Simulation summary

α-cristobalite SiO₂(101) with a single-silanol density of 4.9 nm⁻², band of the bend of OH bonded to Hf and Si (one mode per cell) at the reacting site before the step O-HfI3* + H → O-HfI2* + HI (earlier: HfI4 binds at O-H and loses I as HI), simulation cell of 1.6 nm² by r²SCAN+rVV10 (remark: not checked against measurements) → IR band intensity per simulation cell (electric field along the surface normal) 120 km/mol
bare Rh(111), band of the symmetric Rh-C stretch of C bonded to O and three Rh (mixed with the skeletal bend at Rh bonded to C and 9 Rh; motion of the slab's own bonds; one mode per cell) at the reacting site after the step CoCp(CO)2 → Co(C5H5)(CO)* + CO*, 1.0 nm² cell by r²SCAN+rVV10 (remark: not checked against measurements; the product may have lower forms) → IR band intensity per simulation cell (electric field along the surface normal) 0.0 km/mol